r²SCAN+rVV10 run on VTa2Zn2O8 (C2/c) finished: ρ_calc = 7.67 g/cm3, decomposition energy ΔEd (compound minus competing phases) = 41 meV atom⁻¹, atomisation energy per atom = 6.23 eV/atom
r²SCAN run on Si3C (P-4m2) finished: ρ_calc = 2.72 g/cm3, decomposition energy ΔEd (compound minus competing phases) = 412 meV atom⁻¹, atomisation energy per atom = 5.14 eV/atom, D(EF) = 0.07 per eV per atom